DFT results

Task: estimate the ωB97X-D3(BJ) result for gas-phase ligand exchange between HfH2(CH3O)2 and AlH3 to form HfH3(CH3O) and AlH2(CH3O).
Answer: Hf-H distance (new bond, first product) 1.87 Å, Mayer bond index for the Hf-H bond formed in the first product 0.96, charge on Hf in the first product from Hirshfeld population analysis 0.73 e, Al–O internuclear separation for the new bond in the second-listed product 1.69 Å, Mayer bond order between the newly bonded Al and O atoms in the second product 1.17 and charge on the aluminum centre in the second product by Hirshfeld partitioning 0.56 e

Task: estimate the ωB97X-D3(BJ) result for the gas-phase protolysis HfH3I + H2 → HfH4 + HI.
Answer: Hf-H distance (new bond, first product) 1.85 Å, Mayer bond index for the Hf-H bond formed in the first product 0.96, charge on Hf in the first product from Hirshfeld population analysis 0.76 e, H–I internuclear separation for the new bond in the second-listed product 1.61 Å and Mayer bond order between the newly bonded H and I atoms in the second product 0.99